DFT results

When AuBiSe4 (P2/m) is calculated with DFT-PBE (remark: doubtful: it includes the strain energy of another functional's geometry), the E_form is -0.1 eV/atom. When Ge2InGaTe5 (P3m1) (under 2 GPa pressure) is calculated with rVV10, the average volume per atom is 28 Å3/atom. We ran DFT-PBEsol on Fe2Pt3PdNi2 (Pmm2) and found that its a-axis length is 3.725 Å, its b is 3.779 Å, its c-axis length is 7.450 Å, its theoretical density is 14.58 g/cm³, its mean NN distance is 2.589 Å and its minimum first-shell distance around Pd is 2.605 Å. When KBiHf2O6 (P4/mmm) is calculated with MACE-MPA-0 (machine-learned potential), the bulk modulus B0 is 167 GPa. When PbSiGe2 (P3m1) is calculated with PW91, the DOS near EF (about ±0.4 eV) is 0.154 states/eV per atom. We ran PET-OMat-S (machine-learned potential) on IrCu3 (Fm-3m) (remark: without LO-TO splitting) and found that its highest Γ-point phonon frequency is 213 cm⁻¹. When CdZnSe2 (P-4m2) is calculated with rev-vdW-DF2 (remark: without LO-TO splitting), the highest Γ-point phonon frequency is 182 cm⁻¹. When MgZn6Se7 (R3m) is calculated with PET-MAD-S 1.6+D3(BJ) (machine-learned potential), the elastic stiffness constant C44 is 23.20 GPa. We ran DFT (LDA) on PbTiCSn (Pmm2) (under 3 GPa pressure) and found that its average volume per atom is 20 Å3/atom. We ran DFT-PBE on Fe3CoPt3Ni5 (Pmm2) (biaxial ε∥ = +2%, (001) plane) and found that its DOS near EF (about ±0.4 eV) is 0.820 states/eV per atom, its DOS spin polarization near EF is -54.86 % and its maximum atom-resolved spin moment is 3.059 μB. We ran DFT (LDA) on TiSSe (R3m) (fixed MoSSe cell) and found that its DOS near EF (about ±0.2 eV) is 0.477 states/eV per atom and its avg. Fermi velocity vF is 2.153 10⁵ m/s. We ran PET-MAD-S 1.6 (machine-learned potential) on CaInAs (P63/mmc) (remark: without LO-TO splitting) and found that its highest Γ-point phonon frequency is 201 cm⁻¹. When NbP (P-6m2) is calculated with revPBE, the DOS near EF (about ±0.2 eV) is 0.264 states/eV per atom, the avg. Fermi velocity vF is 3.058 10⁵ m/s and the energy difference ΔE with respect to the I41md phase is 8.84 meV atom⁻¹. When TaRuNiAl (P4mm) is calculated with PET-OMat-S (machine-learned potential), the bulk modulus B0 is 192 GPa. When a 2D form of Mg2SiSe6S is calculated with hybrid DFT (HSE06), the calculated lowest direct band-gap energy E_dir is 2.048 eV. We ran PBE0@PBE on SnGeS4 (I-4) ([100] axis strained by +2.4%, remaining dimensions unchanged) and found that its calculated lowest direct band-gap energy E_dir is 3.807 eV.